[binary-encounter-Bethe (BEB) theory on Hartree-Fock orbitals with an ωB97M-V threshold] gaseous Ge(allyl)2, name: bis(allyl)germanium (remark: not checked against measurements): total cross section for ionization by electron impact at 8 eV = 0.0260 Å², total cross section for ionization by electron impact at 10 eV = 0.790 Å², total cross section for ionization by electron impact at 12 eV = 2.05 Å², total cross section for ionization by electron impact at 15 eV = 4.10 Å², total cross section for ionization by electron impact at 20 eV = 7.99 Å², total cross section for ionization by electron impact at 30 eV = 13.7 Å²